Calculated properties

wurtzite SiGe (P63mc), (11-20) surface, 5.9 Å film, hydrogen-capped by GGA-PBE => electron affinity 2.91 eV
AgGaTe2 (I-42d), (110) surface, 8.9 Å film by GGA-PBE => electron affinity 3.88 eV
ilmenite potassium metaantimonate (10-11) surface, 18.2 Å thick by PBE0 => electron affinity 1.26 eV
wurtzite gallium monoarsenide (10-10) surface, 14.0 Å thick by LDA => electron affinity 4.34 eV; vs experiment: GaAs (F-43m): electron affinity 4.07 eV (300 K)
Ge2BiSbTe5 (010) surface (No. 8), 6.1 Å thick by GGA-PBE => electron affinity 3.80 eV
Sn2Si3CGe4 (Cm), (010) surface, 3.9 Å film by r²SCAN+D3(BJ) => electron affinity 4.32 eV
LaCuNCl (11-20) surface (No. 160), 8.0 Å thick by PW91 => electron affinity 1.54 eV
AlS (aluminium monosulfide), Sn_Al defect in a sheet, 1 out of 18 by HSE (remark: doubtful) => electron affinity 3.79 eV
Cd2SSe (11-20) surface (No. 156), 8.6 Å thick by PBE+D3(BJ) => electron affinity 4.27 eV
In4Se3S (No. 8), nanosheet, 1L by PBE+D3(BJ) (remark: doubtful) => electron affinity 4.41 eV
SrCl2 (strontium dichloride), thin (010)-oriented layer, approx. thickness 13 Å, Br instead of the outermost Cl by GGA-PBE => electron affinity 2.84 eV
Al6Te3SeS2, sheet by r²SCAN (remark: doubtful) => electron affinity 3.66 eV
HfZr2Se6, S substituting for Se in a sheet, 1 in 24 by RPBE => electron affinity 4.99 eV
beta-NaFeO2-type magnesium silicon nitride (100) surface, 7.9 Å thick by PBE+D3 => electron affinity 2.67 eV
W2MoS6 (No. 8), nanosheet, 1L by PBE+D3(BJ) => electron affinity 3.90 eV
Mg2SSe (11-20) surface (No. 166), 7.5 Å thick by GGA-PBE => electron affinity 3.58 eV
LaY2LuO6 (11-20) surface (No. 156), 7.4 Å thick by r²SCAN => electron affinity 1.15 eV
Al3P2As (P3m1), (11-20) surface, 9.8 Å film by r²SCAN => electron affinity 4.64 eV
HfZrO4 (hafnium zirconate) (No. 59), (010) surface plane, 5.4 Å thick by HSE06@PBE => electron affinity 1.56 eV
BiSb3Te6 (Pm), sheet, 2 layers by PBE+D3(BJ) => electron affinity 4.31 eV
Ga2TeSe, nanosheet by BLYP => electron affinity 3.81 eV
HfO2 (Pca21), (100) surface, 10.4 Å film by RPBE => electron affinity 2.58 eV; vs experiment: HfO2 (phase not stated): electron affinity 2.5 eV
ZrO2, (100) film, about 8 Å thick, with Se for the outermost O by MS2 => electron affinity 4.56 eV
GaBAsSb (11-20) surface (No. 160), 3.8 Å thick by LDA => electron affinity 4.29 eV
BiI3 (P-31m), sheet, 1 layer by optB86b-vdW => electron affinity 4.05 eV
chalcopyrite copper indium disulfide (110) surface (No. 122), 3.9 Å thick by GGA-PBE => electron affinity 4.05 eV; vs experiment: CuInS2 (chalcopyrite, I-42d): electron affinity 4.04 eV
SnGeO4 (100) surface (No. 113), 9.2 Å thick by RPBE => electron affinity 6.07 eV
BP (P63/mmc), sheet, 2 layers by rev-vdW-DF2 => electron affinity 4.91 eV
Cd6Te5Se (10-10) surface (No. 157), 20.8 Å thick by GGA-PBEsol => electron affinity 4.41 eV
Hf2TiSnS8 (No. 8), nanosheet, 2-layer by PBE+D3(BJ) (remark: doubtful) => electron affinity 5.81 eV
BaSrCuO3 (010) surface (No. 44), 8.1 Å thick by GGA-PBE => electron affinity 2.46 eV
ZrSiS (P4/nmm), (100) surface, 7.0 Å film by GGA-PBEsol => electron affinity 4.76 eV